Q: What does HSE06 give for the (100) face of tetragonal Ti2Co2Pd [P4/mbm] (slab thickness = 6.7 Å)?
A: The theoretical band-gap energy is 0.00 eV.

Q: What does r2SCAN give for the (110) face of monoclinic Sr3Rh4Zn2 [C2/m] (slab thickness = 8.0 Å)?
A: The work function is 2.96 eV.

Q: What does r2SCAN give for Hf substituting for Ta in TaNbCo3Cu [R3m] (1 in 4)?
A: The lattice constant a is 4.805 angstrom, the lattice constant c is 11.46 angstrom, the average nearest-neighbor distance at the 16-coordinate dopant site is 2.847 angstrom and the atomic volume change ΔΩ/Ω0 is 0.795 %.

Task: estimate the LDA result for V_Sn⁰ (site 4 of 4) in monoclinic Sn4GeSi9 [Cm] (42-atom host supercell, chemical potentials taken from the elemental phases) (remark: doubtful: it includes the strain energy of another functional's geometry).
Answer: formation energy 1.82 eV

Q: What does r2SCAN+D3(BJ) give for P_O (next to 3 Mg and 1 Zn) in orthorhombic MgZnO2 [Pmc21] (site fraction 1/16)?
A: The substitutional energy is 7.14 eV.

Task: estimate the HISS result for monoclinic Cu4Ga3AlO8 [P2/m].
Answer: theoretical largest energy gap near the Fermi level 3.707 eV and theoretical HOMO-LUMO gap 3.707 eV

Task: estimate the SevenNet-0 (machine-learned potential) result for Zn_Na (site 1 of 2) in rhombohedral Na2SrSnCl6 [R3] (site fraction 1/8).
Answer: substitutional energy 2.09 eV

Task: estimate the PET-OMat-S (machine-learned potential) result for the (100) face of tetragonal FeIr2Rh [I-4m2] (slab thickness = 5.6 Å).
Answer: surface formation energy 2.66 J/m^2

Task: estimate the r2SCAN result for Ni_Si in trigonal Ti3FeAl3Si2 [P31m] (site fraction 1/6).
Answer: lattice constant a 6.341 angstrom, lattice constant c 3.756 angstrom, average nearest-neighbor distance at the 9-coordinate dopant site 2.565 angstrom and atomic volume change ΔΩ/Ω0 -0.745 %

Q: What does LDA give for the (100) surface of HfTiS4 [P21] (17.4 Å film)?
A: The electron affinity (EA) is 5.80 eV.

Task: estimate the LAK result for Y3RhAl3Sn2 [P31m].
Answer: D(E) averaged from about 0.4 eV below to about 0.4 eV above EF 0.319 states/eV per atom

Q: What does HSE06 give for V_P⁰ (site 3 of 4) in rhombohedral Au4InP10 [R3m] (30-atom host supercell, chemical potentials taken from the elemental phases) (remark: doubtful: it includes the strain energy of another functional's geometry)?
A: The formation energy is 1.29 eV.